Computed values

* Ta2Ca3O8 (No. 88): HSE06 theoretical minimum vertical gap between the valence and conduction bands 5.89 eV, theoretical energy gap including spin-orbit interaction 5.86 eV, density 5.91 g/cm3, E_compound − E_competing phases 19 meV per atom
* GaZnPS (No. 160): DD-r2SCANH with spin-orbit coupling theoretical bandgap 2.99 eV